Calculated properties

## Ta<sub>3</sub>Pd<sub>2</sub> [No. 139]
r2SCAN meta-GGA results
formation energy: -0.31 eV per atom

## YNi<sub>2</sub>Zn [No. 51]
MACE-MPA-0 (machine-learned potential) results
formation energy: -0.41 eV per atom

## InPd4Bi2Sb [Imm2]
DFT (PBEsol) results
formation energy: -0.38 eV per atom

## Na2Nb2Se3S [P3m1]
PET-OMAD-S (machine-learned potential) results
formation energy: -1.12 eV per atom

## ZnTa2O6 [Imm2]
DFT (PBEsol) results
formation energy: -2.55 eV per atom

## VPd<sub>12</sub> [No. 204]
HSE06 hybrid DFT results
formation energy: -0.09 eV per atom

## HfZr<sub>3</sub>Pt<sub>4</sub>Al<sub>2</sub>Bi<sub>2</sub> [No. 5]
r2SCAN meta-GGA results
formation energy: -1.03 eV per atom

## Ca8PtIn2 [C2/m]
OFR2 results
remark: doubtful: it includes the strain energy of another functional's geometry
formation energy: -0.42 eV per atom

## ZrTi2SnSe8 [C2/m]
HSE06+D3(BJ) results
remark: doubtful: it includes the strain energy of another functional's geometry
formation energy: -1.06 eV per atom

## WAlN<sub>2</sub> [No. 156]
r2SCAN+D3(BJ) results
formation energy: -0.86 eV per atom

## Sr<sub>2</sub>PtI [No. 11]
TM results
remark: doubtful: it includes the strain energy of another functional's geometry
formation energy: -1.11 eV per atom

## TbH<sub>2</sub>O<sub>2</sub>Cl [No. 11]
r2SCAN meta-GGA results
remark: not the ground state
formation energy: -2.28 eV per atom

## ordered InTe<sub>0.25</sub>S<sub>0.75</sub> [No. 6]
DFT (PBEsol) results
formation energy: -0.43 eV per atom

## TiIrGa<sub>5</sub> [No. 123]
PET-OMat-S (machine-learned potential) results
formation energy: -0.37 eV per atom

## CaNi<sub>2</sub>O<sub>5</sub> [No. 63]
r2SCAN+rVV10 results
remark: not the ground state
formation energy: -1.31 eV per atom

## ScGaAl<sub>8</sub>N<sub>10</sub> [No. 8]
HSE06 hybrid DFT results
formation energy: -1.43 eV per atom

## LaY<sub>4</sub>Au<sub>5</sub> [No. 123]
r2SCAN+SOC results
remark: doubtful: it includes the strain energy of another functional's geometry
formation energy: -0.94 eV per atom

## TaMoSe3Te [Pmm2]
r2SCAN+rVV10 results
formation energy: -0.69 eV per atom

## Ta<sub>2</sub>SbO<sub>7</sub>F [No. 65]
SevenNet-0+D3(BJ) (machine-learned potential) results
formation energy: -2.47 eV per atom

## aluminium arsenate [No. 4]
AM05 results
remark: doubtful: it includes the strain energy of another functional's geometry
formation energy: -1.69 eV per atom
experiment: AlAsO4 (P3121): formation enthalpy = -1431.1 kJ/mol (298.15 K)

## ScPt<sub>2</sub>Zn [No. 194]
r2SCAN meta-GGA results
formation energy: -1.01 eV per atom

## Sr<sub>2</sub>Au<sub>4</sub>ZnAl<sub>3</sub> [No. 115]
r2SCAN+SOC results
formation energy: -0.68 eV per atom

## V3C2 [R-3c]
DFT (PBEsol) results
formation energy: -0.57 eV per atom

## scandium monoselenide [No. 187]
rev-vdW-DF2 results
remark: doubtful: it includes the strain energy of another functional's geometry
formation energy: -1.59 eV per atom